HISS predicts that oxygen vacancy in amorphous Ga–Zn–O (Ga:Zn = 1:5) (150-atom model no. 5, E$_F$ = E$_{CBM}$, chemical potential from ½O$_2$) (remark: a learned potential made the glass; not checked against measurements) has a lowest formation energy plus long-range migration barrier (charge +2) of 5.68 eV.
scalar-relativistic r²SCAN predicts that an isolated pair of neutral Mg and Y atoms (lowest electronic state found, classical scattering by the repulsive part of the potential, by centre-of-mass energy) (remark: not checked against measurements) has a momentum-transfer cross section (at 100 eV) of 3.77 Å², a momentum-transfer cross section (at 300 eV) of 2.04 Å², a momentum-transfer cross section (at 1000 eV) of 0.989 Å² and a momentum-transfer cross section (at 3000 eV) of 0.455 Å².
RPBE-D3//r²SCAN+rVV10 gives atomic N adsorbed on amorphous SiO2 with 4.1 F per nm² (coverage of 0.69 nm⁻²) (remark: not checked against measurements; distant slab atoms move, so it may depend on the cell's size; one small patch, and a learned potential made the glass; the surface is metastable, as it has a lower form; a bond of the surface opens) an adsorption energy (negative if bound) of -1.04 eV and an adsorption energy (against half a free N2 molecule) of 4.02 eV.
rev-vdW-DF2 gives SiMeCl3 adsorbed on bare W(110) (coverage 0.88 × 10¹⁴ cm⁻², molecular state) (remark: at best metastable, as a reacted form is lower in r2SCAN+rVV10) a shortest bond from adsorbate Cl to surface W of 2.75 Å.
HSE06 on r²SCAN geometries predicts that an In atom (neighbours O at 2.04, 2.04, 2.12 and 2.15 Å; nearest metal Ga at 2.94 Å; 2.48 Å from the defect) at an O vacancy (charge +2; the missing O was bonded to 2 In and 2 Zn; nearest metals Zn at 2.0 Å, In at 2.2 Å, In at 2.5 Å, Zn at 2.6 Å and Ga at 3.1 Å) in amorphous InGaZnO4 (remark: such values missed their lab check, which had only other elements; a learned potential made the glass; includes a lasting rearrangement of the glass) has a quadrupole coupling C_Q of ¹¹⁵In of -222 MHz and a field-gradient asymmetry η of 0.83.
BEEF-vdW on rev-vdW-DF2 geometries gives an ordered monolayer of the amine C4H11N (R-NH2 → RNH2*, R = butyl) on bare Cu(100) (4.51 molecules per nm², 2 per cell) (remark: not checked against measurements) a work function of the uncoated surface of 4.73 eV.
rev-vdW-DF2 gives Cl* on Si-terminated tetragonal MoSi$_2$(112) a zero-point energy change on adsorption of 0.03 eV, a net Bader charge on the adsorbate of -0.74 e, a work function change on adsorption (one adsorbate per 1.24 nm²) of 0.27 eV and a highest harmonic wavenumber of the adsorbate of 313 cm-1.
DD-RSH-CAM gives C$_{\mathrm{Mo}}$ in 3R-MoS$_2$ a transition level above valence band (0/-1) of 0.42 eV, a transition level below conduction band (0/-1) of 0.96 eV, a transition level above valence band (-1/-2) of 0.96 eV and a transition level below conduction band (-1/-2) of 0.42 eV.